Calculated properties

Within MACE-MPA-0 (machine-learned potential), Hf2TiSiO8 (Pm) (remark: doubtful: the cell and its end members may not have kept one structure) is found to have a HfTiO4–HfSiO4 mixing energy (P21/m endmembers as reference) of 42.69 meV atom⁻¹.